DFT results

- tetragonal Be$_{3}$ZnO$_{4}$ [No. 121], (100) surface, 8.0 Å thick film: GGA-PBEsol surface energy 3.13 J/m²
- tetragonal Pd$_{4}$Ag$_{3}$Ga [No. 139], (100) surface, 6.2 Å thick film: MACE-MPA-0 (machine-learned potential) surface energy 1.02 J/m²
- orthorhombic Sr$_{2}$SiO$_{4}$ [No. 70], (010) surface, 7.6 Å thick film: GGA-PBEsol surface energy 1.16 J/m²
- tetragonal La$_{5}$SnTe$_{4}$ [No. 87], (100) surface, 10.2 Å thick film: LDA (remark: doubtful: it includes the strain energy of another functional's geometry) surface energy 0.81 J/m²
- monoclinic Ag$_{2}$Zn$_{2}$TeO$_{6}$ [No. 12], (010) surface, 4.6 Å thick film: LDA (remark: doubtful: it includes the strain energy of another functional's geometry) surface energy 0.82 J/m²
- tetragonal NiPt [No. 141], (001) surface, 3.8 Å thick film: HSE (remark: doubtful: it includes the strain energy of another functional's geometry) surface energy 1.84 J/m²
- La3PAs2 [Immm], (001) surface, 6.4 Å film: GGA-PBEsol surface energy 1.26 J/m²
- tetragonal TiTaSb [No. 139], (001) surface, 7.1 Å thick film: r2SCAN+SOC surface energy 0.80 J/m²
- orthorhombic MnBiSe$_{2}$Br [No. 62], (010) surface, 8.0 Å thick film: GGA-PBEsol (remark: not the ground state) surface energy 0.36 J/m²
- monoclinic MgAgF$_{4}$ [No. 14], (001) surface, 13.5 Å thick film: GGA-PBEsol surface energy 0.51 J/m²
- triclinic ScSeS [No. 2], (100) surface, 14.9 Å thick film: HSE12 (remark: doubtful: it includes the strain energy of another functional's geometry) surface energy 0.68 J/m²
- orthorhombic NpSi [No. 63], (001) surface, 17.0 Å thick film: HSE (remark: doubtful: it includes the strain energy of another functional's geometry) surface energy 1.29 J/m²